We ran rev-vdW-DF2 on the reaction Al(CH3)3F* → Al(CH3)3* + F* on Al-terminated RuAl(100) precovered with 16.7 F per nm² (supercell area of 1.07 nm²) (remark: the barrier may be far too high, as the path may not begin at the reactant's lowest pose; the saddle has no imaginary mode on a rigid slab; the surface itself rearranges; the layer rearranges into a higher form than its reference, and a lower one may exist; the search may have missed a lower arrangement of the layer) and found that its length of the breaking Al-F bond in the transition state is 2.17 Å, its net atomic Bader charges summed over the adsorbate in the transition state is -0.65 e and its ZPE(TS) − ZPE(reactant state) is 0.00 eV.
When Al–F bond cleavage in adsorbed AlF on Rh(211), leaving Al* and F* is calculated with rev-vdW-DF2, the length of the breaking Al-F bond in the transition state is 2.66 Å, the absolute value of the transition-state imaginary frequency, frozen slab is 178 cm^-1, the net atomic Bader charges summed over the adsorbate in the transition state is 0.81 e and the ZPE(TS) − ZPE(reactant state) is -0.02 eV.